Computed values

Compound	Symmetry	Case	Functional	Remark	Result
ordered Mg0.25Cd0.75O	Pm, no. 6	-	WC	doubtful: the gap is so narrow that the bands may be inverted	hole effective mass m_h* harmonically averaged over directions 0.243 m₀
Sb2S3	C2/m, no. 12	-	r2SCAN+D3(BJ)	-	conduction-band effective mass 0.36 m₀
(010) ScNbSiGe surface	Pmc2_1, no. 26	15.5 Å film	GGA-PBE	-	vacuum work function 4.07 eV
HfSnO4	Cmmm, no. 65	Hf_Sn[0] defect, 24-atom cell	PBE0@PBE	-	calculated largest energy gap near the Fermi level 4.881 eV; calculated E_LUMO − E_HOMO 4.881 eV
ordered Hf0.5Ti0.5O2	P-42_1m, no. 113	Li_i[0] defect, 24-atom cell, from the pure elements	GGA-PBEsol	-	ΔE_f -1.10 eV
InTe	R3m, no. 160	ultrathin sheet, 2 layers	PBEsol+D3(BJ)	-	conduction-band effective mass 0.12 m₀
CdBe4Se5	I-4m2, no. 119	-	MACE-MPA-0+D3(BJ) (machine-learned potential)	-	E_f -0.71 eV per atom
HgCd2ZnO4	P3m1	(11-20) surface, 5.2 Å film	vdW-DF2	-	E_vac − E_CBM 4.81 eV
(110) zinc blende FeN surface	-	10.5 Å film	r²SCAN	-	calculated energy band gap 0.00 eV
InGaS3	Cm	(010) surface, 3.8 Å film	GGA-PBE	-	mean nearest-neighbor separation 2.270 Å; film thickness (nucleus to nucleus) 2.632 Å; shortest interatomic contact 2.229 Å
Ba3SrCo4O12	Pm, no. 6	-	r²SCAN	doubtful: it includes the strain energy of another functional's geometry	E_f -2.04 eV per atom
GeBiSbTe4	R3m, no. 160	-	rev-vdW-DF2	-	volume per atom 31.8 Å3/atom